Within the study of adsorption in HSE06 (starting from r2SCAN's structures), the (102) surface plane of Cu₂AgAsTe₄ (I-42m, #121) is found to have an energy of oxygen adsorption with the Heyd–Scuseria–Ernzerhof (HSE06) functional of 1.50 eV, an energy of sulfur adsorption with the Heyd–Scuseria–Ernzerhof (HSE06) functional of 0.07 eV and a HSE06 adsorption energy difference ΔE_O* − ΔE_S* of 1.43 eV. Within r2SCANh, Sr₁₆Ge₁₅MoO₄₈ (Fm-3m, #225) (remark: the magnetic order is undecided) is found to have a maximum local magnetic moment of 1.04 Bohr magnetons and a saturation magnetic polarisation Js of 0.03 T.